Simulation summary

According to r2SCAN meta-GGA, Ni4GeP(114) surface [Pnma, orthorhombic] (spin polarisation off) has a work function of 4.90 eV. According to r2SCAN meta-GGA, the (001) surface of Mg2Ni3Al2 [I4/mmm] (no spin) has a work function of 3.67 eV.